DFT results

r²SCAN+D3(BJ) predicts that a neutral O interstitial in InGaF6 in P-31c (48-atom cell, from the pure elements) (remark: doubtful: the cell isn't fully relaxed) has a formation energy of 2.85 eV. HSE06 predicts that a neutral rhodium-on-ruthenium antisite defect (Rh_Ru) (next to 5 Rh and 7 Ru) in Ru4Rh3 in P63/m, #176 (28-atom simulation cell, Ru-rich chemical potentials) (remark: doubtful: it includes the strain energy of another functional's geometry) has a formation energy of 0.10 eV. PET-MAD-S 1.6 (machine-learned potential) gives the neutral sulfur vacancy (V_S) in ordered ZnS0.25Te0.75 in R3m, #160 (32-site supercell, all Δμ = 0 relative to the elemental phases) a formation energy of 3.45 eV. HSE06 gives a neutral niobium-on-molybdenum antisite defect (Nb_Mo) (8-fold site) in Nb5Mo4Al in P4/mmm, #123 (40-site supercell, all Δμ = 0 relative to the elemental phases) (remark: doubtful: it includes the strain energy of another functional's geometry) a formation energy of 0.29 eV. HSE06 predicts that a neutral aluminum-on-arsenic antisite defect (Al_As) (site 2 of 4) in In5AlAs4Sb2 in P1, #1 (24-site supercell, all Δμ = 0 relative to the elemental phases) (remark: doubtful: it includes the strain energy of another functional's geometry) has a formation energy of 2.73 eV. LDA predicts that the neutral selenium vacancy (V_Se) (next to 1 Cd and 3 Zn) in Cd3Zn4Se7 in R3, #146 (28-site supercell, all Δμ = 0 relative to the elemental phases) (remark: doubtful: it includes the strain energy of another functional's geometry) has a formation energy of 3.45 eV. PBEsol predicts that the neutral tellurium vacancy (V_Te) (site 2 of 5) in a sheet of BiSb3SeTe5 (20-site supercell, all Δμ = 0 relative to the elemental phases) has a formation energy of 1.74 eV. rVV10 gives the neutral selenium vacancy (V_Se) (site 4 of 4) in TiSnPt2Se8 in C2/m, #12 (24-site supercell, all Δμ = 0 relative to the elemental phases) (remark: doubtful: it relaxed to a cell whose proportions differ from the given one's by over 8%) a formation energy of 0.92 eV.